Simulation summary

## gallium(III) antimonide [F4̄3m], Si on Sb's site at the Sb core of the 90° Shockley partial, Burgers vector 1/6⟨112⟩, line along ⟨110⟩, glide plane (111), core structure: glide set, with the double-period reconstruction, one defect per 17.3 Å of line
HSE06 on r2SCAN geometries results
remark: the same calculation in r2SCAN missed its lab check in Si; includes the potential of a charged line, which depends on the cell; an electronic state is unsure
dislocation binding energy of the defect with charge -1, positive if attractive: 0.43 eV

## amorphous Ga-Zn-O with Ga:Zn = 1:2, O atom (bonded to 2 Ga and 1 Zn at 1.83 to 1.92 Å), undefected host, quenched structure no. 3
r²SCAN results
remark: such values missed their lab check; a learned potential made the glass
NQCC C_Q for ¹⁷O: 4.24 MHz
asymmetry ηQ of the quadrupole coupling tensor: 0.55

## amorphous In-Zn-O with In:Zn = 2:1, O atom (bonded to 2 In and 2 Zn; 2.77 Å from the defect) at interstitial H (charge -1; as H on metal; nearest metals Zn at 1.6 Å, Zn at 1.7 Å, In at 2.9 Å, In at 3.3 Å and Zn at 3.6 Å)
r²SCAN results
remark: not checked against measurements; a learned potential made the glass; usually not the lowest form at this charge; includes a lasting rearrangement of the glass; without the cell's charged background, about 0.2 eV higher per unit of positive charge; with the core hole its sign may differ
O 1s binding energy shift in the initial-state approximation, relative to the O mean in the pristine film: -0.24 eV
ΔEB(O 1s, initial state) with respect to the same site in the defect-free cell: -0.08 eV

## S/CoSi₂(111) (Si-Co-Si trilayer termination) at 16.4 S nm⁻², from the clean surface, reaction 1/2 S2(g) → S(surface), lateral cell area of 1.10 nm²
r2SCAN+rVV10 results
remark: not checked against measurements; a rebuilt layer, which a real surface needn't reach
avg. reaction energy, zero to current coverage: -1.69 eV
mean reaction energy between 12.8 nm⁻² and this coverage: -1.37 eV

## cobalt metal [P6₃/mmc], step along [-12-10] on the (10-10) surface, no reconstruction, monolayer-high
GGA-PBEsol results
remark: not checked against measurements; not resolved from the numerical error
step-step interaction coefficient A (energy per unit length A/w², terrace width w): 38 meV Å

## adlayer of IrCp on Ir(100), simulation cell of 1.19 nm² in the surface plane
optB88-vdW//rev-vdW-DF2 results
remark: not checked against measurements; a forced packing, past saturation
adsorbate formation energy averaged over the layer, 5.0 nm⁻², with chemical potentials set by Ir(s), CH₄(g) and H₂(g): 5.61 eV

## iridium monosilicide [Pnma], bromine in an interstitial position (Brᵢ), Br_Si plus the kicked-out Si atom, p_Br₂ = 1 bar, competing compounds not considered
PBEsol on rescaled r2SCAN geometries results
remark: not checked against measurements; the lowest interstitial has a host atom off its site, which may take a high barrier to reach; the small cell strains the interstitial, raising its energy
common logarithm of the equilibrium Br-to-host atom ratio in solid solution at 100 °C: -80.3
common logarithm of the equilibrium Br-to-host atom ratio in solid solution at 400 °C: -46.5
common logarithm of the equilibrium Br-to-host atom ratio in solid solution at 800 °C: -30.8

## amorphous In-Ga-Zn oxide (In:Ga:Zn = 5:1:6), O atom (bonded to 2 In and 2 Zn; 1.91 Å from the defect) at interstitial H (charge -1; as a hydroxyl; nearest metals Zn at 2.4 Å, In at 2.4 Å, Zn at 2.4 Å, In at 2.5 Å and Zn at 2.9 Å)
r²SCAN results
remark: such values missed their lab check; a learned potential made the glass; the structure isn't a minimum in HSE06; it may ionize in a larger cell; metals trap two of the electrons, and in HSE06 such forms are almost never as stable as charge +1
NQCC C_Q for ¹⁷O: 4.10 MHz
asymmetry ηQ of the quadrupole coupling tensor: 0.07

## ordered Mg₀.₂₅Zn₀.₇₅Se [P4̄3m], arsenic in an interstitial position (Asᵢ), ordered phase of the alloy
DD-RSH-CAM results
remark: the guest may have taken a host atom's site
nearest-neighbour distance dNN of As (neighbour: Se), charge +3: 2.38 Å

## hydroxylated m-HfO₂(1̄11) with terminal and bridging OH coverages of 2.3 and 2.3 nm⁻², N atom (bonded to H, and to O and 2 Hf of the surface) of intact adsorbed NH, θ = 0.76 nm⁻²
r2SCAN ΔSCF on r2SCAN+rVV10 geometries results
remark: not checked against measurements
N 1s XPS peak shift in binding energy, referenced to N with 3 bonded H neighbours in NH₃ vapour: -1.08 eV
initial-state component of the N 1s binding energy shift with respect to N coordinated by 3 H atoms in gaseous NH₃: 2.05 eV
N 1s final-state shift (screening part only) vs. N bonded to 3 H in NH₃(g): -3.13 eV

## gallium monophosphide, iridium at the gallium position (IrGa), total spin moment of 3 μB in the -1 charge state and 2 μB in the -2 charge state
HSE results
remark: the spin is unsure
E(2-/1-) - E_VBM: 1.85 eV
E_CBM - E(2-/1-): 0.41 eV

## gaseous Ga(EtCp), name: (ethylcyclopentadienyl)gallium
binary-encounter-Bethe (BEB) theory on G0W0 levels//ωB97X-D3(BJ) results
remark: not checked against measurements
total electron impact ionisation cross-section at 70 eV: 21.4 Å²
total electron impact ionisation cross-section at 100 eV: 20.6 Å²
total electron impact ionisation cross-section at 200 eV: 16.3 Å²
total electron impact ionisation cross-section at 500 eV: 9.71 Å²
total electron impact ionisation cross-section at 1000 eV: 5.97 Å²

## wolfram [Im3̄m], ordered alloy with Sc on 1 of 16 W sites, neutral W₁₅Sc supercell, space group Pm-3m, uniaxial tension along [100], transverse stresses relaxed
r²SCAN results
deformation energy ΔE at 15% strain in tension: 289.8 meV atom⁻¹
deformation energy ΔE at 17.5% strain in tension: 360.7 meV atom⁻¹
deformation energy ΔE at 20% strain in tension: 428.2 meV atom⁻¹

## MgZnO₂ (Pmc21) with In replacing 6.25% of the Mg atoms, i.e. 1.3×10²¹ In atoms per cm³, long-range-ordered alloy, regularly spaced neutral dopants, constrained to the pristine r2SCAN cell, no SO coupling
TASK on r2SCAN geometries results
remark: not checked against measurements
Fermi level relative to the conduction band minimum of the undoped host at the same electron concentration with a jellium background: 1.032 eV

## the gas-phase protolysis Nb(CH3)3Cl2 + HI → Nb(CH3)2Cl2I + CH4
r2SCAN-D4//ωB97X-D3(BJ) results
remark: the same calculation in ωB97M-V missed its lab check on transition metals' reaction enthalpies
ΔH of reaction at 298 K: -145.3 kJ mol⁻¹

## wurtzite AlN [P63mc], Os on Al's site, charge +3, spin 1, about C3v symmetry, nucleus: N with 4 Al at 1.87 to 1.98 Å, 2.91 Å from the atom with the most spin
HSE results
¹⁴N A-tensor eigenvalue of smallest magnitude: -1.04 MHz
intermediate-magnitude principal value of the ¹⁴N hyperfine tensor: -1.04 MHz
largest-magnitude principal component of the nitrogen-14 hyperfine interaction: -1.06 MHz
core contribution to A_iso(¹⁴N): 0.21 MHz